formula, functional, length of the new gallium–oxygen bond in the first reaction product [Å], Mayer bond order of the new Ga-O bond in the first product, Hirshfeld stockholder charge on the first product's gallium atom [e], r_H–C (new bond in product 2) [Å], Mayer bond order (MBO) of the newly formed H–C bond in the second product
the gas-phase protolysis Ga(C2H5)(OH)2 + H2O → Ga(OH)3 + C2H6, ωB97X-D3(BJ), 1.78, 1.16, 0.69, 1.10, 0.98